Computed values

GaN, complex of beryllium substituting for gallium and beryllium substituting for gallium, charge -1, spin 1/2, about Cs symmetry, nucleus: Ga with 4 N at 1.93 to 1.96 Å, 1.94 Å from the atom with the most spin, mean of 2 alike by PBEsol on HSE06 geometries -> ⁶⁹Ga nuclear quadrupole coupling eQV_zz/h 11.3 MHz, ∫(ρ↑ − ρ↓) dV over the atom's Voronoi cell -0.002 electrons
monoclinic Ga₂O₃, carbon at an interstitial site, charge +1, spin 1/2, about C1 symmetry, nucleus: Ga with 6 O at 1.91 to 2.10 Å, 2.76 Å from the atom with the most spin by DFT-HSE06 (remark: this charge is never the stable one) -> ⁶⁹Ga nuclear quadrupole coupling eQV_zz/h 14.7 MHz, asymmetry parameter η 0.52, ∫(ρ↑ − ρ↓) dV over the atom's Voronoi cell 0.008 electrons, s contribution to the site's PAW-sphere spin magnetisation 0.004 electrons, p-orbital spin population in the atom's PAW sphere 0.002 electrons, d contribution to the site's PAW-sphere spin magnetisation 0.001 electrons